First-principles data

With r²SCAN + T-matrix and Boltzmann transport, we obtain for interstitial H in C [Fd-3m] (charge -1, no free-carrier scattering, 1e20 defects/cm³) (remark: this method missed its lab check on dopants that give free carriers) a lattice thermal conductivity at 300 K (free paths limited by boundaries to 20 nm) of 68.6 W/(m K), a lattice thermal conductivity at 300 K (free paths limited by boundaries to 100 nm) of 216 W/(m K) and a lattice thermal conductivity at 300 K (free paths limited by boundaries to 1000 nm) of 551 W/(m K).

With PBEsol (partly with r²SCAN force constants) + T-matrix and Boltzmann transport, we obtain for In on C's site in 4H-SiC [P63mc] (4H polytype, hexagonal (h) C site, charge +1, 2 unpaired electrons, no free-carrier scattering, 1e20 defects/cm³, averaged over directions) (remark: the same calculation in r2SCAN missed its lab check on dopants that give free carriers; leaves out scattering by the defect's spin or reorientation; from a small supercell, whose images affect the defect strongly; sensitive to a small gap between the defect's levels) a lattice thermal conductivity at 300 K (with only the defect's mass change) of 151 W/(m K).

Calculations on a C dopant on a Be site (C_Be) in wurtzite BeO [P6_3mc] (charge state -4, off-site C (interstitial–vacancy-like), free-carrier scattering neglected, defect concentration 1×10²⁰ cm⁻³, directionally averaged) with HSE06 (partly with r²SCAN force constants) + T-matrix and Boltzmann transport (remark: the same calculation in r2SCAN missed its lab check on dopants that give free carriers; the defect's scattering is probably a little low) yield a lattice thermal conductivity at 300 K (with only the defect's force-constant change) of 96.0 W/(m K).

With HSE06 (partly with r²SCAN force constants) + T-matrix and Boltzmann transport, we obtain for a Zn dopant on a Si site (Zn_Si) in zinc-blende Ge0.5Si0.5 [F-43m] (ordered structure, -2 charge state, defect concentration 1×10²⁰ cm⁻³, electron-phonon scattering neglected) (remark: the same calculation in r2SCAN missed its lab check on dopants that give free carriers; the real, disordered material conducts heat much less well) a lattice thermal conductivity at 300 K (with only the defect's mass change) of 101 W/(m K) and a lattice thermal conductivity at 300 K (with only the defect's force-constant change) of 74.8 W/(m K).

With HSE06 (partly with r²SCAN force constants) + T-matrix and Boltzmann transport, we obtain for a Na dopant on an In site (Na_In) in InP (-2 charge state, excluding phonon scattering by free carriers) (remark: the same calculation in r2SCAN missed its lab check on dopants that give free carriers; the defect's scattering is probably a little low) a lattice thermal conductivity at 300 K (1e17 defects/cm³) of 71.1 W/(m K), a lattice thermal conductivity at 300 K (1e18 defects/cm³) of 65.9 W/(m K), a lattice thermal conductivity at 300 K (1e19 defects/cm³) of 45.1 W/(m K), a lattice thermal conductivity at 300 K (1e20 defects/cm³) of 21.2 W/(m K) and a lattice thermal conductivity at 300 K (1e21 defects/cm³) of 8.06 W/(m K).

With PBEsol (partly with r²SCAN force constants) + T-matrix and Boltzmann transport, we obtain for a Cr dopant on a Ga site (Cr_Ga) in GaN (q = +1, S = 2/2, n_def = 1×10²⁰ cm⁻³, without phonon–carrier scattering, orientational average) (remark: the same calculation in r2SCAN missed its lab check on dopants that give free carriers; the defect's scattering is probably a little low; leaves out scattering by the defect's spin or reorientation; the change in the bonds probably reaches beyond the atoms calculated; from a small supercell, whose images affect the defect strongly) a lattice thermal conductivity at 300 K (with only the defect's force-constant change) of 186 W/(m K).

Calculations on W on Ga's site in ZnInGaO4 [R3m] (ordered model, charge +3, no free-carrier scattering, 1e20 defects/cm³, averaged over directions) with HSE06 (partly with r²SCAN force constants) + T-matrix and Boltzmann transport (remark: the same calculation in r2SCAN missed its lab check on dopants that give free carriers; the defect's scattering is probably a little low; the real, disordered material conducts heat much less well) yield a lattice thermal conductivity at 300 K (free paths limited by boundaries to 20 nm) of 4.50 W/(m K), a lattice thermal conductivity at 300 K (free paths limited by boundaries to 100 nm) of 7.26 W/(m K) and a lattice thermal conductivity at 300 K (free paths limited by boundaries to 1000 nm) of 12.0 W/(m K).

Calculations on a F dopant on a P site (F_P) in cubic AlP (charge state +2, off-center F, free-carrier scattering neglected, defect concentration 1×10²⁰ cm⁻³) with HSE06 (partly with r²SCAN force constants) + T-matrix and Boltzmann transport (remark: the same calculation in r2SCAN missed its lab check on dopants that give free carriers; the defect's scattering is probably a little low) yield a lattice thermal conductivity at 300 K (with only the defect's force-constant change) of 40.0 W/(m K).

With r²SCAN + T-matrix and Boltzmann transport, we obtain for a Mg dopant on an Al site (Mg_Al) in AlAs (charge -1, defect conc. 1E20 cm-3, w/o free-carrier scattering) (remark: this method missed its lab check on dopants that give free carriers; the defect's scattering is probably a little low) a lattice thermal conductivity at 300 K (with only the defect's force-constant change) of 54.3 W/(m K).

With PBEsol (partly with r²SCAN force constants) + T-matrix and Boltzmann transport, we obtain for H in an interstitial position (H_i) in MgO (+1 charge state, excluding phonon scattering by free carriers) (remark: the same calculation in r2SCAN missed its lab check on dopants that give free carriers; the defect's scattering is probably a little low) a lattice thermal conductivity at 300 K (1e17 defects/cm³) of 54.2 W/(m K), a lattice thermal conductivity at 300 K (1e18 defects/cm³) of 54.0 W/(m K), a lattice thermal conductivity at 300 K (1e19 defects/cm³) of 52.5 W/(m K), a lattice thermal conductivity at 300 K (1e20 defects/cm³) of 42.5 W/(m K) and a lattice thermal conductivity at 300 K (1e21 defects/cm³) of 20.9 W/(m K).

Calculations on P on Al's site in alpha-Al2O3 [R-3c] (charge -2, P relaxed off the site, no free-carrier scattering, 1e20 defects/cm³, averaged over directions) with r²SCAN + T-matrix and Boltzmann transport (remark: this method missed its lab check on dopants that give free carriers) yield a lattice thermal conductivity at 300 K (with only the defect's mass change) of 39.4 W/(m K).

With PBEsol (partly with r²SCAN force constants) + T-matrix and Boltzmann transport, we obtain for H in an interstitial position (H_i) in AlSb (charge -1, defect conc. 1E20 cm-3, w/o free-carrier scattering) (remark: the same calculation in r2SCAN missed its lab check on dopants that give free carriers; the defect's scattering is probably a little low) a lattice thermal conductivity at 300 K (with only the defect's force-constant change, as if it had no mass) of 23.4 W/(m K).

With r²SCAN + T-matrix and Boltzmann transport, we obtain for interstitial Ni in wurtzite AlN [P63mc] (neutral, averaged over directions) (remark: this method missed its lab check) a lattice thermal conductivity at 300 K (1e17 defects/cm³) of 343 W/(m K), a lattice thermal conductivity at 300 K (1e18 defects/cm³) of 334 W/(m K), a lattice thermal conductivity at 300 K (1e19 defects/cm³) of 281 W/(m K), a lattice thermal conductivity at 300 K (1e20 defects/cm³) of 152 W/(m K) and a lattice thermal conductivity at 300 K (1e21 defects/cm³) of 50.8 W/(m K).

With r²SCAN + T-matrix and Boltzmann transport, we obtain for a Fe dopant on a Hf site (Fe_Hf) in monoclinic HfO2 (charge -1, 5 unpaired electrons, no free-carrier scattering, 1e20 defects/cm³, axes a < b < c) (remark: this method missed its lab check on dopants that give free carriers; the defect's scattering is probably a little low; leaves out scattering by the defect's spin or reorientation; the host's anharmonic force constants fit less well than usual) a lattice thermal conductivity at 300 K (along a) of 11.7 W/(m K), a lattice thermal conductivity at 300 K (along b) of 12.9 W/(m K) and a lattice thermal conductivity at 300 K (perpendicular to a and b) of 10.1 W/(m K).

With r²SCAN + T-matrix and Boltzmann transport, we obtain for Al on Zn's site in wurtzite ZnO [P63mc] (charge +1, no free-carrier scattering, 1e20 defects/cm³) (remark: this method missed its lab check on dopants that give free carriers; the defect's scattering is probably a little low) a lattice thermal conductivity at 300 K (perpendicular to c) of 38.5 W/(m K) and a lattice thermal conductivity at 300 K (along c) of 42.4 W/(m K).

Calculations on a substitutional Er atom (Er_Si) in Si (charge state +1, off-center Er, free-carrier scattering neglected) with r²SCAN + T-matrix and Boltzmann transport (remark: this method missed its lab check on dopants that give free carriers; rough, as its electronic state depends on the k-points; sensitive to a small gap between the defect's levels) yield a lattice thermal conductivity at 300 K (1e17 defects/cm³) of 162 W/(m K), a lattice thermal conductivity at 300 K (1e18 defects/cm³) of 149 W/(m K), a lattice thermal conductivity at 300 K (1e19 defects/cm³) of 109 W/(m K) and a lattice thermal conductivity at 300 K (1e20 defects/cm³) of 44.4 W/(m K).

With HSE06 (partly with r²SCAN force constants) + T-matrix and Boltzmann transport, we obtain for C on P's site in zinc-blende BP [F-43m] (charge -1, no free-carrier scattering) (remark: the same calculation in r2SCAN missed its lab check on dopants that give free carriers; from a small supercell, whose images affect the defect strongly) a lattice thermal conductivity at 300 K (1e17 defects/cm³) of 535 W/(m K), a lattice thermal conductivity at 300 K (1e18 defects/cm³) of 533 W/(m K), a lattice thermal conductivity at 300 K (1e19 defects/cm³) of 513 W/(m K), a lattice thermal conductivity at 300 K (1e20 defects/cm³) of 400 W/(m K) and a lattice thermal conductivity at 300 K (1e21 defects/cm³) of 196 W/(m K).

Calculations on Pd on Ga's site in zinc-blende GaAs [F-43m] (charge -1, no free-carrier scattering) with HSE06 (partly with r²SCAN force constants) + T-matrix and Boltzmann transport (remark: the same calculation in r2SCAN missed its lab check on dopants that give free carriers; the defect's scattering is probably a little low; rough, as its electronic state depends on the k-points; rough, as an atom is too loosely held to be harmonic; the force constants are rough) yield a lattice thermal conductivity at 300 K (1e17 defects/cm³) of 46.1 W/(m K), a lattice thermal conductivity at 300 K (1e18 defects/cm³) of 45.0 W/(m K), a lattice thermal conductivity at 300 K (1e19 defects/cm³) of 38.3 W/(m K), a lattice thermal conductivity at 300 K (1e20 defects/cm³) of 20.4 W/(m K) and a lattice thermal conductivity at 300 K (1e21 defects/cm³) of 6.63 W/(m K).

With r²SCAN + T-matrix and Boltzmann transport, we obtain for N in an interstitial position (N_i) in c-BAs (charge -1, defect conc. 1E20 cm-3, w/o free-carrier scattering) (remark: this method missed its lab check on dopants that give free carriers; rough, as an atom is too loosely held to be harmonic) a lattice thermal conductivity at 300 K (with only the defect's force-constant change, as if it had no mass) of 203 W/(m K).

Calculations on a B dopant on an As site (B_As) in InAs (charge -2, defect conc. 1E20 cm-3, w/o free-carrier scattering) with r²SCAN + T-matrix and Boltzmann transport (remark: this method missed its lab check on dopants that give free carriers; the defect's scattering is probably a little low; the host's gap nearly or wholly closes in this functional) yield a lattice thermal conductivity at 300 K (free paths limited by boundaries to 20 nm) of 2.83 W/(m K), a lattice thermal conductivity at 300 K (free paths limited by boundaries to 100 nm) of 5.93 W/(m K) and a lattice thermal conductivity at 300 K (free paths limited by boundaries to 1000 nm) of 11.8 W/(m K).

With PBEsol (partly with r²SCAN force constants) + T-matrix and Boltzmann transport, we obtain for a Sc dopant on a Sn site (Sc_Sn) in tetragonal rutile SnO2 (direction-averaged, q = -1, n_def = 1e20 cm⁻³, carrier-phonon scattering not included) (remark: the same calculation in r2SCAN missed its lab check on dopants that give free carriers; the defect's scattering is probably a little low) a lattice thermal conductivity at 300 K (with only the defect's force-constant change) of 35.5 W/(m K).

With PBEsol (partly with r²SCAN force constants) + T-matrix and Boltzmann transport, we obtain for F in an interstitial position (F_i) in zinc-blende BN (charge +1, defect conc. 1E20 cm-3, w/o free-carrier scattering) (remark: the same calculation in r2SCAN missed its lab check on dopants that give free carriers; the defect's scattering is probably a little low; from a small supercell, whose images affect the defect strongly) a lattice thermal conductivity at 300 K (free paths limited by boundaries to 20 nm) of 59.5 W/(m K), a lattice thermal conductivity at 300 K (free paths limited by boundaries to 100 nm) of 154 W/(m K) and a lattice thermal conductivity at 300 K (free paths limited by boundaries to 1000 nm) of 300 W/(m K).

With r²SCAN + T-matrix and Boltzmann transport, we obtain for P on In's site in bixbyite In2O3 [Ia-3] (C2-symmetric In site, charge +2, no free-carrier scattering) (remark: this method missed its lab check on dopants that give free carriers; the defect's scattering is probably a little low; rough, as it's largely extrapolated to long waves) a lattice thermal conductivity at 300 K (1e21 defects/cm³) of 3.84 W/(m K).

Calculations on a Ta dopant on a Ga site (Ta_Ga) in α-Ga2O3 [R-3c] (direction-averaged, q = +2, n_def = 1e20 cm⁻³, carrier-phonon scattering not included) with r²SCAN + T-matrix and Boltzmann transport (remark: this method missed its lab check on dopants that give free carriers; the defect's scattering is probably a little low) yield a lattice thermal conductivity at 300 K (free paths limited by boundaries to 20 nm) of 5.19 W/(m K), a lattice thermal conductivity at 300 K (free paths limited by boundaries to 100 nm) of 7.56 W/(m K) and a lattice thermal conductivity at 300 K (free paths limited by boundaries to 1000 nm) of 10.9 W/(m K).

Calculations on a N dopant on an O site (N_O) in rutile GeO2 [P4_2/mnm] (direction-averaged, q = -1, n_def = 1e20 cm⁻³, carrier-phonon scattering not included) with HSE06 (partly with r²SCAN force constants) + T-matrix and Boltzmann transport (remark: the same calculation in r2SCAN missed its lab check on dopants that give free carriers) yield a lattice thermal conductivity at 300 K (with only the defect's mass change) of 52.4 W/(m K).